Simulation summary

HSE06 (partly with r²SCAN force constants) + T-matrix gives In replacing C in 3C-SiC [F-43m, No. 216] (charge state +2, 3 unpaired electrons) (remark: not checked against measurements; the defect's scattering is probably a little low; a charged defect's resonance can depend on the cell's size; leaves out scattering by the defect's spin or reorientation; from a small supercell, whose images affect the defect strongly) a lowest resonant phonon-scattering frequency (sharp or broad, from the scattering phase shifts) of 2.9 THz. PBEsol (partly with r²SCAN force constants) + T-matrix predicts that an O interstitial defect in beta-Si3N4 [P63/m, No. 176] (net charge -2 e) (remark: not checked against measurements; the defect's scattering is probably a little low; a charged defect's resonance can depend on the cell's size; this method makes the pure crystal's conductivity far too high) has a lowest resonant phonon-scattering frequency (sharp or broad, from the scattering phase shifts) of 5.7 THz. HSE06 (partly with r²SCAN force constants) + T-matrix gives Mo on Al's site in α-Al2O3 [R-3c] (charge +3) (remark: not checked against measurements; the defect's scattering is probably a little low; a charged defect's resonance can depend on the cell's size) a lowest resonant phonon-scattering frequency (sharp or broad, from the scattering phase shifts) of 4.1 THz. PBEsol (partly with r²SCAN force constants) + T-matrix predicts that Na replacing Zn in GaInZnO4 [R3m, No. 160] (modeled as ordered, charge state q = -1) (remark: not checked against measurements; the defect's scattering is probably a little low; a charged defect's resonance can depend on the cell's size; the change in the bonds probably reaches beyond the atoms calculated; the real, disordered material conducts heat much less well) has a lowest resonant phonon-scattering frequency (sharp or broad, from the scattering phase shifts) of 4.7 THz.